Calculated properties

Q: What does r2SCAN+rVV10 give for the band of the O-C stretch of CH3 bonded to O (mixed with the Hf-O stretch of O bonded to C and Hf; the highest in wavenumber of 3 such; one mode per cell) at the reacting site after the step O-H* + Hf(OMe)4 → O-Hf(OMe)3* + MeOH on α-cristobalite SiO2(101) with a single-silanol density of 4.9 nm⁻² (computational cell 1.6 nm² in area) (remark: the product may have lower forms)?
A: The share of the assigned vibration in the band is 77 %.

Task: estimate the r2SCAN+rVV10 result for the band of the skeletal bend at N bonded to two C, Ge and Hf (mixed with the skeletal bend at Ge bonded to three Ge and N; rock of CH3 bonded to C; the highest in wavenumber of 3 such; one mode per cell) at the reacting site after the step Hf(NEtMe)4 → Hf(NEtMe)3* + NEtMe* on bare Ge(100), with buckled dimers (p(2×2)) (1.3 nm² cell) (remark: the product may have lower forms).
Answer: share of the assigned vibration in the band 34 %

Task: estimate the r2SCAN+rVV10 result for the band of the antisymmetric Hf-O stretch of OH bonded to two Hf (mixed with the bend of OH bonded to two Hf; the higher in wavenumber of 2 such; one mode per cell) at the reacting site before the step O-HfCl3* + H2O → O-HfCl2(OH)* + HCl (earlier: HfCl4 binds at O-H and loses Cl as HCl) on amorphous HfO2 surface carrying 6.7 × 10¹⁴ OH/cm² (computational cell 1.2 nm² in area) (remark: one small patch, and a learned potential made the glass; less sure, as it couples to atoms that were held).
Answer: share of the assigned vibration in the band 60 %

Q: What does r2SCAN+rVV10 give for the band of the rock of CH3 bonded to two Rh (the higher in wavenumber of 2 such; one mode per cell) at the reacting site before the step Me* + H* → CH4 (earlier: CH4 dissociates at a bond to H) on pristine Rh(111) slab (computational cell 1.0 nm² in area)?
A: The share of the assigned vibration in the band is 79 %.

Task: estimate the r2SCAN+rVV10 result for the band of the bend of OH bonded to two Al (mixed with the Al-O stretch of OH bonded to two Al; the 3rd highest in wavenumber of 4 such; 2 modes per cell) at the reacting site after the step O-H* + Hf(MeCp)2Me(OMe) → O-Hf(MeCp)2(OMe)* + CH4 on hydroxylated α-Al2O3(0001), with 15.3 bridging OH per nm² (1.4 nm² cell) (remark: the product may have lower forms; less sure, as it couples to atoms that were held).
Answer: share of the assigned vibration in the band 38 %

Q: What does r2SCAN+rVV10 give for the band of the wag of NH2 bonded to Ge (mixed with the Ge-N stretch of NH2 bonded to Ge; one mode per cell) at the reacting site after the step NH3(g) → NH2* + H* (at the two atoms of one dimer (bare Ge and bare Ge)) on Si(001)-2×1 with all other surface sites capped by H (computational cell 2.4 nm² in area) (remark: the product may have lower forms)?
A: The share of the assigned vibration in the band is 52 %.

Task: estimate the r2SCAN+rVV10 result for the band of the twist of SiH2 bonded to N and O (mixed with the C-C stretch of CH3 bonded to C; one mode per cell) at the reacting site before the step O-SiH2(NHtBu)* + H2O → O-SiH2(OH)* + tBuNH2 (earlier: SiH2(NHtBu)2 binds at O-H and loses NHtBu as tBuNH2) on amorphous InGaZnO4 surface carrying 6.9 × 10¹⁴ OH/cm² (computational cell 1.2 nm² in area) (remark: one small patch, and a learned potential made the glass).
Answer: share of the assigned vibration in the band 47 %

Q: What does r2SCAN+rVV10 give for the band of the Hf-O stretch of OH bonded to Hf and two La (mixed with the skeletal bend at La bonded to eight O; one mode per cell) at the reacting site after the step O-HfCl3* + H2O → O-HfCl2(OH)* + HCl (earlier: HfCl4 binds at O-H and loses Cl as HCl) on hydroxylated hexagonal La2O3(0001) with 10.0 × 10¹⁴ OH per cm² (computational cell 1.2 nm² in area) (remark: one of several forms of this termination; the product may have lower forms; less sure, as it couples to atoms that were held)?
A: The share of the assigned vibration in the band is 39 %.

Task: estimate the r2SCAN+rVV10 result for the band of the rock of NH2 bonded to Si (mixed with the wag of NH2 bonded to Hf and Si; the highest in wavenumber of 3 such; one mode per cell) at the reacting site after the step N-HfCl(NH2)2* + NH3 → N-Hf(NH2)3* + HCl (earlier: HfCl4 binds at N-H and loses Cl as HCl, then NH3 replaces the grafted group's Cl with NH2, releasing HCl (twice)) on (0001) surface of β-Si3N4 bearing 6.0 NH2 and 6.0 NH per square nanometer (computational cell 1.5 nm² in area) (remark: the product may have lower forms).
Answer: share of the assigned vibration in the band 55 %

Task: estimate the r2SCAN+rVV10 result for the band of the bend of CH bonded to two C and two Co (mixed with the bend of NH bonded to C and two Co; bend of CH bonded to two C; the higher in wavenumber of 2 such; one mode per cell) at the reacting site after the step aniline → NHPh* + H* (aniline dissociates at a bond to H) on bare Co(0001) (0.8 nm² cell) (remark: the product may have lower forms).
Answer: share of the assigned vibration in the band 37 %

Task: estimate the r2SCAN+rVV10 result for the band of the skeletal bend at N bonded to two C and Ta (mixed with the Ta-N stretch of N bonded to two C and Ta; rock of CH3 bonded to N; one mode per cell) at the reacting site after the step Ta(NMe2)5 → Ta(NMe2)4* + NMe2* on pristine Ru(0001) slab (computational cell 1.0 nm² in area) (remark: the product may have lower forms).
Answer: share of the assigned vibration in the band 40 %

Task: estimate the r2SCAN+rVV10 result for the band of the wag of NH2 bonded to Al (mixed with the torsion of NH2 bonded to Al; the 3rd highest in wavenumber of 4 such; 3 modes per cell) on AlN(0001), with NH2 on three in four of the top Al atoms and NH3 on the rest (1.0 nm² cell) (remark: the slab has an unscreened polarization field).
Answer: share of the assigned vibration in the band 41 %

Q: What does r2SCAN+rVV10 give for the band of the rock of CH3 bonded to Si (mixed with the antisymmetric Si-C stretch of CH3 bonded to Si; the 3rd highest in wavenumber of 3 such; 2 modes per cell) at the reacting site after the step SiMe3(NMe2) → SiMe3* + NMe2* on pristine Ag(111) slab (computational cell 1.2 nm² in area) (remark: the product may have lower forms)?
A: The share of the assigned vibration in the band is 57 %.